At the HISS level, vacant O site in amorphous InGaZnO4 (3 K/ps quench) (mean across samples) (remark: a learned potential made the glass; not checked against measurements; some of its traps are shallow in r2SCAN, and may ionise in a larger cell) shows a CTL (+2/0) depth from the CBM, most stable site at each charge of 0.06 eV.